First-principles data

- Ni3Pt2Sn4 in P3m1: r2SCAN E_f -0.35 eV per atom
- rh-In2O3: r2SCAN E_f -1.83 eV per atom; vs lab value: formation enthalpy = -925.92 kJ/mol, or -1.9193 eV/atom (α, 298 K)
- ZnNi2WO6 in R3: r²SCAN+U E_f -1.70 eV per atom
- LiRuO3 in R-3: r2SCAN E_f -1.46 eV per atom
- Hg3Re2O8 in P-1: r²SCAN+rVV10 E_f -1.31 eV per atom
- MgHgTe2 in P-4m2: HSE06 E_f -0.65 eV per atom
- Mn6PtAu2 in I4/mmm: r2SCAN E_f -0.41 eV per atom
- V3Cl5F in P-1: r²SCAN+U+rVV10 E_f -1.77 eV per atom